Calculated properties

crystal	case	theory	remark	⁷¹Ga quadrupolar coupling constant C_Q [MHz]	η<sub>Q</sub>
low-density non-crystalline InGaZnO<sub>4</sub> (mass density 5.53 g/cm³)	Ga atom (bonded to 3 O and 1 H; to 4 O without the defect; 1.70 Å from the defect) at an O vacancy holding one H (charge -1; as H on metal; the missing O was bonded to 1 Ga and 2 Zn; nearest metals Zn at 1.8 Å, Zn at 2.5 Å, Ga at 2.7 Å, Zn at 3.4 Å and Ga at 3.8 Å)	r²SCAN	such values missed their lab check; a learned potential made the glass; metals trap two of the electrons, and in HSE06 such forms are almost never as stable as charge +1	19.8	0.53